Computed values

With HSE06 ΔSCF on r²SCAN geometries, we obtain for an O atom (neighbours In at 2.09 Å (which has 4 O), In at 2.16 Å (6 O), In at 2.17 Å (6 O), In at 2.39 Å (6 O)) in InGaZnO4 (amorphous, quench rate = 3 K/ps) (quenched, defect-free, sample ID 3) (remark: not checked against measurements; a learned potential made the glass) an EB(O 1s) − ⟨EB(O 1s, defect-free film)⟩ of -0.42 eV. Calculations on a Si vacancy defect in α-quartz silicon dioxide (P3221) (charge 0, atom: O with 2 O at 1.45 to 1.46 Å, part of the defect) with PBEsol ΔSCF on r²SCAN geometries (remark: such values missed their lab check; less sure, as charge may have moved towards the hole) yield a change in oxygen 1s binding energy from its perfect-crystal value of 2.84 eV. With LAK ΔSCF on r²SCAN geometries, we obtain for an O atom (neighbours Ga at 1.85 Å (which has 4 O), Zn at 2.03 Å (4 O), In at 2.13 Å (5 O); 3.26 Å from the defect) at an O vacancy (charge +2; the missing O was bonded to 3 In; nearest metals In at 2.3 Å, In at 2.5 Å, In at 3.0 Å, In at 3.2 Å and In at 3.3 Å) in amorphous multicomponent oxide with In, Ga and Zn cations in a mole ratio of 5:1:6 (remark: not checked against measurements; a learned potential made the glass; includes a lasting rearrangement of the glass; without the cell's charged background, about 0.2 eV higher per unit of positive charge) an EB(O 1s) − ⟨EB(O 1s, defect-free film)⟩ of -0.02 eV. Calculations on a Bi-for-In substitution in bixbyite indium(III) oxide (Ia-3) (charge +2, on the In site with 6 O at 2.18 Å, atom: O with 1 Bi at 2.12 Å and 3 In at 2.20 to 2.30 Å, 2.1 Å from the defect) with r²SCAN ΔSCF (remark: such values missed their lab check) yield a change in oxygen 1s binding energy from its perfect-crystal value of 1.26 eV, an O 1s initial-state CLS vs. defect-free bulk of 1.53 eV and a final-state contribution to the O 1s core-level shift relative to the perfect crystal of -0.27 eV. Calculations on an O atom (in ClOS; bonded to S, and to Hf of the surface) of reacted SOCl2 (split into ClO2S (with O from the slab, on Hf) and Cl (on Hf)) on amorphous HfO2 with 6.7 OH per nm² (coverage 0.84 per nm²) with HSE06 ΔSCF on r²SCAN+rVV10 geometries (remark: not checked against measurements; one small patch, and a learned potential made the glass; other products may be lower) yield an O 1s core-level shift (CLS) from the line of O bound to S in gas-phase SOCl2 of -2.65 eV. With LAK ΔSCF on r²SCAN geometries, we obtain for an O atom (bonded to 1 H at 0.97 Å, 1 Ti at 2.05 Å and 1 Hf at 2.06 Å; bonded to the added H; 2.0 Å into the monoclinic HfO2(010) from the electrode's outer plane) at interstitial H (2.2 Å into the monoclinic HfO2(010) from the electrode's outer plane) in a stack of TiN(001)/m-HfO2(010)/TiN(001) stack with 3.7 extra O atoms per nm² (remark: atoms' shifts narrowly missed their lab check; one small model of the interface) an O 1s chemical shift relative to the same atom in the absence of the defect of 2.15 eV. Calculations on an O atom (of a hydroxyl; neighbours Zn at 1.99 Å (which has 4 O), Zn at 2.03 Å (5 O); H at 0.969 Å; 0.97 Å from the defect) at interstitial H (charge -1; as a hydroxyl; nearest metals Zn at 2.4 Å, Zn at 2.4 Å, Ga at 3.1 Å, In at 3.4 Å and Ga at 3.4 Å) in amorphous multicomponent oxide with In, Ga and Zn cations in a mole ratio of 1:1:4 with r²SCAN ΔSCF (remark: a learned potential made the glass; metals trap two of the electrons, and in HSE06 such forms are almost never as stable as charge +1; without the cell's charged background, about 0.2 eV higher per unit of positive charge) yield an EB(O 1s) − ⟨EB(O 1s, defect-free film)⟩ of 0.59 eV. Calculations on an O atom (neighbours Ga at 1.90 Å (which has 4 O), Ga at 1.96 Å (4 O), In at 2.27 Å (5 O), In at 2.32 Å (5 O); 2.5 Å from the defect) at an O vacancy (charge +2; the missing O was bonded to 1 In and 2 Ga; nearest metals In at 2.1 Å, Ga at 2.2 Å, Ga at 2.3 Å, Ga at 2.7 Å and Ga at 3.2 Å) in amorphous oxide of In and Ga in the atomic ratio 1:1 with LAK ΔSCF on r²SCAN geometries (remark: not checked against measurements; a learned potential made the glass; includes a lasting rearrangement of the glass; without the cell's charged background, about 0.2 eV higher per unit of positive charge) yield an EB(O 1s) − ⟨EB(O 1s, defect-free film)⟩ of 0.87 eV. With LAK ΔSCF on r²SCAN geometries, we obtain for an O atom (neighbours Ga at 1.83 Å (which has 4 O), Ga at 1.92 Å (5 O), Ga at 1.93 Å (4 O)) in Ga2O3 in the amorphous state (quenched, defect-free, sample ID 2) (remark: not checked against measurements; a learned potential made the glass) an EB(O 1s) − ⟨EB(O 1s, defect-free film)⟩ of 0.23 eV. With LAK ΔSCF on r²SCAN geometries, we obtain for an O atom (neighbours Ga at 1.83 Å (which has 4 O), Ga at 1.87 Å (4 O), In at 2.32 Å (6 O)) in amorphous multicomponent oxide with In, Ga and Zn cations in a mole ratio of 2:2:1 (quenched, defect-free, sample ID 1) (remark: not checked against measurements; a learned potential made the glass) an EB(O 1s) − ⟨EB(O 1s, defect-free film)⟩ of 0.01 eV. Calculations on an O atom (of a hydroxyl; neighbours Ga at 1.87 Å (which has 4 O), Zn at 1.93 Å (4 O); H at 1.012 Å; 1.01 Å from the defect) at interstitial H (charge +1; as a hydroxyl; nearest metals Zn at 2.3 Å, Ga at 2.4 Å, Ga at 2.7 Å, Zn at 2.9 Å and Zn at 3.1 Å) in amorphous multicomponent oxide with In, Ga and Zn cations in a mole ratio of 1:1:2 with r²SCAN ΔSCF (remark: a learned potential made the glass; includes a lasting rearrangement of the glass; without the cell's charged background, about 0.2 eV higher per unit of positive charge) yield an EB(O 1s) − ⟨EB(O 1s, defect-free film)⟩ of 1.46 eV. With PBEsol ΔSCF on HSE06 geometries, we obtain for an O atom (bonded to 2 Si at 1.62 to 1.65 Å with an angle of 138°; 3.3 Å from the defect's centre; 0.7 Å into the amorphous SiO2 from the Si/SiO2 interface at the channel's upper face) at a Si dangling bond (backed by three Si, a centre of the Pb family) (charge +1; 1.1 Å into the Si from the Si/SiO2 interface at the channel's upper face) in a stack of HfO2/SiO2 on Si(110) (remark: atoms' shifts narrowly missed their lab check; one small model of the interface) an O 1s chemical shift relative to the same atom in the absence of the defect of 0.24 eV, an initial-state contribution to the O 1s core-level shift relative to the same atom without the defect of 0.33 eV and a final-state contribution to the O 1s core-level shift relative to the same atom without the defect of -0.09 eV. Calculations on an O atom (bonded to 4 Hf at 2.06 to 2.37 Å; 4.2 Å into the amorphous HfO2 from the interface) in a stack of amorphous HfO2 on an amorphous Al2O3 substrate with HSE06 ΔSCF (remark: atoms' shifts narrowly missed their lab check; one small model of the interface) yield an O 1s binding energy shift relative to the average inside the amorphous HfO2 of 0.47 eV. Calculations on an O atom (bonded to 2 Al at 1.81 to 1.88 Å and 1 Zr at 2.22 Å; 4.4 Å from the defect's centre; 1.5 Å into the amorphous Al2O3 from the interface) at an O vacancy (charge +2; 0.6 Å into the amorphous ZrO2 from the interface) in a stack of amorphous ZrO2 on an amorphous Al2O3 substrate with r²SCAN ΔSCF on HSE06 geometries (remark: atoms' shifts narrowly missed their lab check; one small model of the interface; includes a wider rearrangement of the stack; includes this model's interface dipole) yield an O 1s core-level shift with respect to the mean binding energy in the interior of a-ZrO2 without the defect of 1.70 eV. Calculations on an O atom (in O2; bonded to O, and to 2 Rh of the surface) of reacted O3 (split into O (on Rh) and O2 (on Rh)) on bare Rh(111) surface (surface coverage 1.01 nm⁻²) with PBEsol ΔSCF on r²SCAN+rVV10 geometries (remark: not checked against measurements; other products may be lower) yield an O 1s binding energy shift relative to O bonded to O in gas-phase O3, after adding the work function of the adsorbate-free surface of -4.85 eV. Calculations on an O atom (in C8H8O2Ru; bonded to C, and to W of the surface; one of 2 alike) of reacted tricarbonyl(1,3-cyclohexadiene)ruthenium (split into C8H8O2Ru (on W) and CO (on W)) on bare W(110) surface (surface coverage 0.88 nm⁻²) with RPBE ΔSCF on r²SCAN+rVV10 geometries (remark: not checked against measurements; other products may be lower) yield a core-level O 1s binding-energy shift (relative to O bonded to C in gaseous Ru(chd)(CO)3, after adding the adsorbate-free surface's work function) of -3.57 eV.